When LaCr2B6 (Immm) is calculated with DFT-PBE, the shear modulus is 184 GPa and the modulus of elasticity in tension is 435 GPa.
When Al2CrMoO6 (R3) is calculated with r2SCAN+U, the shear modulus is 128 GPa and the modulus of elasticity in tension is 325 GPa.